HgSO4 in Pmn21 by r²SCAN → highest polar LO phonon frequency 1188 1/cm
Ge2O3 in R-3 by r2SCAN and r2SCAN+rVV10 → highest polar LO phonon frequency 736 1/cm
As1 Ba1 F1 Zn1 in P4/nmm by r²SCAN → highest polar LO phonon frequency 353 1/cm
As1 Ga1 O6 Zn2 in C2/c by r²SCAN → highest polar LO phonon frequency 781 1/cm
SrCaTi2N4 in P4mm by r²SCAN → highest polar LO phonon frequency 872 1/cm
CsTmS2 in R-3m by r2SCAN and r2SCAN+rVV10 → highest polar LO phonon frequency 298 1/cm
Mn1 O8 P2 Sn1 in P21/m by r2SCAN+U and HSE06 → highest polar LO phonon frequency 1285 1/cm
Mg3 Te4 Zn1 in P-43m by r2SCAN and r2SCAN+rVV10 → highest polar LO phonon frequency 296 1/cm